When NiAl (Pm-3m) is measured, the density is 5.88 g/cm³ (polycrystal, 99.5% dense, field-sintered). According to PBE, B2 nickel monoaluminide (Pm-3m, cubic) has a density of 5.88 g/cm³, an energy above competing phases of -52 meV/atom, a cohesive energy of 4.75 eV/atom and a states at Fermi level of 0.42 per eV per atom. According to r²SCAN, Ta2VW6As (P4/nmm) has a volume of 16.1 Å³/atom. At the PBE level, Nb2Tm4O11 (P1, triclinic) (remark: 4f levels left out) shows a computed band gap of 2.68 eV. At the HSE06 level, CrFeF6 (P21/c, monoclinic) shows a volume of 13.0 Å³/atom.